Calculated properties

Compound & Space group & System & Theory & Heat of formation [eV atom⁻¹] & experiment \\
\hline
PbDyLi & F$\bar{4}$3m, No. 216 & - & DFT-r2SCAN & -0.45 & - \\
CaCO3 & Pna21 & - & DFT-r2SCAN & -2.38 & CaCO3 (R-3c): formation enthalpy -1207.6 kJ/mol (298 K) \\
TiVN2 & R-3m & no spin & DFT-PBE & -1.34 & - \\
CuAgSe & P2$_{1}$2$_{1}$2$_{1}$, No. 19 & - & r²SCAN+rVV10 & -0.11 & - \\
rhodochrosite (manganese(II) carbonate) & - & - & r²SCAN+U & -1.85 & formation enthalpy -894.1 kJ/mol, or -1.853 eV/atom (hexagonal) \\
Fe$_{2}$Ti$_{2}$GeSi & Pmc2$_{1}$, No. 26 & - & DFT-r2SCAN & -0.58 & - \\
CuBr$_{2}$ & C2/c, No. 15 & - & rev-vdW-DF2 & -0.22 & CuBr2 (C2/m): formation enthalpy -33.8 kcal/mol, or -0.489 eV/atom (298 K) \\
MgCuGa & P-62m & - & DFT-r2SCAN & -0.16 & - \\
Fe$_{6}$ScP$_{4}$ & P$\bar{6}$m2, No. 187 & - & DFT-r2SCAN & -0.55 & - \\
Bi$_{4}$Ni$_{3}$Gd$_{3}$ & I$\bar{4}$3d, No. 220 & - & DFT-PBE & -0.58 & - \\
Mg2BeF6 & P-31m & - & r²SCAN0 & -3.61 & - \\
Tl$_{2}$TeCl$_{6}$ & P2$_{1}$/c, No. 14 & - & r²SCAN+rVV10 & -1.03 & - \\